When intermetallic HfNb₃In₂ in P1, #1 (biaxial ε∥ = -1%, (001) plane) is calculated with optB88-vdW, the density of states within about 0.4 eV of the Fermi level is 0.782 states/eV per atom.
When intermetallic Ta₃Nb₄Fe in P4/mmm, #123 (magnetic ordering: ferromagnetic) is calculated with PBEsol, the density of states within about 0.4 eV of the Fermi level is 1.065 states/eV per atom, the spin polarisation near the Fermi level is 2.82 % and the largest spin moment on one atom is 1.012 μB.
When Ta₄MoSSe₉ in R3m, #160 (biaxial ε∥ = +1.2%, (0001) plane) is calculated with rVV10, the density of states within about 0.4 eV of the Fermi level is 0.568 states/eV per atom, the energy relative to the unstrained cell is 3.781 meV/atom and the mean in-plane stress, positive in tension is 2.261 GPa.
We ran PBEsol on CuIn₄MnSe₈ (copper indium manganese selenide) in R3m, #160 and found that its density of states within about 0.4 eV of the Fermi level is 0.220 states/eV per atom, its spin polarisation near the Fermi level is 36.68 % and its largest spin moment on one atom is 3.725 μB.
We ran r²SCAN on La₃Rh₄Si₄ (lanthanum rhodium silicide) in Immm, #71 and found that its density of states within about 0.4 eV of the Fermi level is 0.536 states/eV per atom.
When Ag₃ZrSe₄ (silver zirconium selenide) in Fmm2, #42 is calculated with optB88-vdW, the density of states within about 0.4 eV of the Fermi level is 0.639 states/eV per atom.
When intermetallic HfTaMn₂ in P4/mmm, #123 is calculated with PBEsol, the density of states within about 0.4 eV of the Fermi level is 0.864 states/eV per atom, the spin polarisation near the Fermi level is -16.42 % and the largest spin moment on one atom is 0.262 μB.
We ran HSE06 on intermetallic MnRu₄Pb₃ in I4/mmm, #139 (biaxial ε∥ = +1.6%, (001) plane) and found that its density of states within about 0.4 eV of the Fermi level is 0.382 states/eV per atom and its largest spin moment on one atom is 4.392 μB.
When YCrGa5 in P4/mmm (no spin) is calculated with LDA, the density of states within about 0.4 eV of the Fermi level is 0.771 states/eV per atom.
When Co₄MnVS₈ (cobalt manganese vanadium sulfide) in R3m, #160 is calculated with PBEsol (remark: doubtful), the density of states within about 0.4 eV of the Fermi level is 0.733 states/eV per atom, the spin polarisation near the Fermi level is 1.38 % and the largest spin moment on one atom is 0.998 μB.
We ran PBEsol on intermetallic Hf₂CoIn in P4/mmm, #123 (spin polarisation off) and found that its density of states within about 0.4 eV of the Fermi level is 1.071 states/eV per atom and its energy relative to the ferromagnetic start is 20.88 meV per Co atom.
When VMo2Si3C6 in P3m1 (+3% uniaxial strain along [1-100], other dimensions held) is calculated with LDA, the density of states within about 0.4 eV of the Fermi level is 0.338 states/eV per atom.
We ran r²SCAN on intermetallic W₂Mo₈AlNi in P1̄, #2 and found that its density of states within about 0.4 eV of the Fermi level is 0.790 states/eV per atom.
We ran r²SCAN on PbCuAsS₄ in C2, #5 and found that its density of states within about 0.4 eV of the Fermi level is 0.366 states/eV per atom and its energy relative to the I-4 order with 100% unlike pairs is 21.07 meV/atom.
When intermetallic Cr₃Pd₇ in C2/m, #12 (spin polarisation off) is calculated with OFR2, the density of states within about 0.4 eV of the Fermi level is 1.353 states/eV per atom.
We ran PBEsol on intermetallic MgScRhPt in F4̄3m, #216 and found that its density of states within about 0.4 eV of the Fermi level is 0.501 states/eV per atom.
When intermetallic HgScAu in Cmcm, #63 is calculated with r²SCAN, the density of states within about 0.4 eV of the Fermi level is 0.520 states/eV per atom and the energy relative to the P-62m structure is -29.74 meV/atom.
When Ti3VO8 in Immm is calculated with WC, the density of states within about 0.4 eV of the Fermi level is 0.279 states/eV per atom, the spin polarisation near the Fermi level is 90.29 % and the largest spin moment on one atom is 0.880 μB.
When Ge₈SiC₇ in P3m1, #156 (biaxial ε∥ = -0.8%, (0001) plane) is calculated with LDA, the density of states within about 0.4 eV of the Fermi level is 0.244 states/eV per atom.
When ZrPtGe in Pnma (+1% biaxial strain in the (001) plane) is calculated with PBEsol, the density of states within about 0.4 eV of the Fermi level is 0.300 states/eV per atom, the energy relative to the unstrained cell is 3.110 meV/atom and the mean in-plane stress, positive in tension is 3.078 GPa.
When intermetallic Co₃Pd₂ in R3̄m, #166 (spins antiparallel between neighbouring (112̄0) planes) is calculated with SOGGA11, the density of states within about 0.4 eV of the Fermi level is 2.036 states/eV per atom and the largest spin moment on one atom is 1.538 μB.
We ran r2SCAN+D3(BJ) on NbV₃Se₆Te₂ in P3m1, #156 (remark: doubtful: the cells may be in different spin or electronic states, so their differences needn't come from the stated change) and found that its density of states within about 0.4 eV of the Fermi level is 0.293 states/eV per atom.
We ran vdW-DF-cx on intermetallic Ni₂Cu₇Sn₃ in P3m1, #156 and found that its density of states within about 0.4 eV of the Fermi level is 0.315 states/eV per atom.
When TiAu4 in Pnma (+1.5% biaxial strain in the (001) plane) is calculated with r²SCAN, the density of states within about 0.4 eV of the Fermi level is 0.432 states/eV per atom and the mean in-plane stress, positive in tension is 3.589 GPa.